DFT results

Formula & Case & Theory & Remark & Result \\
\hline
clean Si(001)-2×1 & reaction GeH3SiH3(g) → GeH3* + SiH3* (dissociative adsorption; the two halves go to opposite ends of two neighbouring dimers) at whichever two nearby dimer atoms give the lowest path (bare Si and bare Si), 2.36 nm² cell & transition-state theory on HSE06-D3(BJ)//r2SCAN+rVV10 & r2SCAN+rVV10 missed its lab check on barriers; other bonds change too & log10 of the rate of crossing the barrier in s⁻¹ (from the gas at 1 Torr, per free site, 400 °C) 4.0; log10 of the rate of crossing the barrier in s⁻¹ (from the gas at 1 Torr, per free site, 600 °C) 3.5; log10 of the rate of crossing the barrier in s⁻¹ (from the gas at 1 Torr, per free site, 800 °C) 3.3; log10 of the rate of crossing the barrier in s⁻¹ (from the gas at 1 Torr, per free site, 1000 °C) 3.1; log10 of the rate constant of crossing the barrier in s⁻¹ (from the adsorbed state, 400 °C) 8.8; log10 of the rate constant of crossing the barrier in s⁻¹ (from the adsorbed state, 600 °C) 9.7 \\
amorphous SiO2 with 4.1 OH per nm² & etch step (*O)2SiF2 + HCl(g) → (*O)SiClF2 + *OH (HCl breaking the Si-O back bond; once the site has reacted with 1 HF), at a site where one Si atom starts bonded to F at 1.57, F at 1.57, O at 1.61, O at 1.61 Å, 1.45 nm² cell & transition-state theory on HSE06-D3(BJ)//r2SCAN+rVV10 & r2SCAN+rVV10 missed its lab check on barriers; one patch of a glass that a learned potential made; one site of one small amorphous model; the surface is metastable, as it has a lower form & log10 of the rate of crossing the barrier in s⁻¹ (from the gas at 1 Torr, per free site, 25 °C) -15.2; log10 of the rate of crossing the barrier in s⁻¹ (from the gas at 1 Torr, per free site, 250 °C) -8.0; log10 of the rate of crossing the barrier in s⁻¹ (from the gas at 1 Torr, per free site, 600 °C) -4.1; log10 of the rate constant of crossing the barrier in s⁻¹ (from the adsorbed state, 25 °C) -12.9; log10 of the rate constant of crossing the barrier in s⁻¹ (from the adsorbed state, 250 °C) -2.3; log10 of the rate constant of crossing the barrier in s⁻¹ (from the adsorbed state, 600 °C) 3.3 \\